Calculated properties

1. Al<sub>7</sub>BN<sub>8</sub> (space group Cm), K interstitial (K<sub>i</sub>), ordered structure, atoms exchanged with the bulk elements: HSE06 (remark: a lower state may be missing; not checked against measurements) formation energy with Fermi level in mid gap 5.52 eV, most stable charge with Fermi level in mid gap 1 e, formation energy with Fermi level at valence band top (charge +1) 3.00 eV
2. α-gallium mononitride, In–Li complex (In<sub>Ga</sub>–Li<sub>Ga</sub>), Cs-symmetric defect, net charge -2: RPBE at r2SCAN's lattice mean distance from Li to 4 N neighbours (for the defect's Li) 1.989 Å
3. 3C-SiC (space group F-43m), Rh on Si's site, 3C polytype, charge 0, spin 1/2, about C3v symmetry, nucleus: C with 4 Si at 1.88 to 1.89 Å, 4.76 Å from the atom with the most spin, mean of 3 alike: DD-PBE0 on HSE06 geometries isotropic ¹³C hyperfine coupling a 12.5 MHz, axial ¹³C hyperfine coupling b (A∥ = a + 2b) 1.56 MHz, net spin on the atom (in its Voronoi cell) 0.015 electrons
4. MgO (space group Fm-3m), Al on Mg's site next to Sc on Mg's site, charge +1, spin 1/2, about C2v symmetry, nucleus: O with 6 Mg at 2.07 to 2.11 Å, 4.73 Å from the atom with the most spin, mean of 2 alike: r2SCAN on HSE06 geometries quadrupole coupling eQVzz/h of ¹⁷O 0.24 MHz, net spin on the atom (in its Voronoi cell) 0.003 electrons